Calculated properties

Within GGA-PBEsol, Ni9PtFeMn [No. 38] is found to have a longest center-to-vertex distance in the Ni coordination polyhedron of 2.604 angstrom.

Ni2Sr3O5 [No. 71] was studied in GGA-PBE, where its longest center-to-vertex distance in the Ni coordination polyhedron equals 1.947 angstrom.

Within GGA-PBE, KNaNiF4 [Fmm2] (at 2.5 GPa) is found to have a longest center-to-vertex distance in the Ni coordination polyhedron of 2.053 angstrom and a volume strain ε_V of -4.296 %.

Within GGA-PBEsol, Al6CuNi4Pt [No. 6] (+1.5% uniaxial strain along [010]) is found to have a longest center-to-vertex distance in the Ni coordination polyhedron of 2.964 angstrom and an avg. transverse strain ε_T of -0.613 %.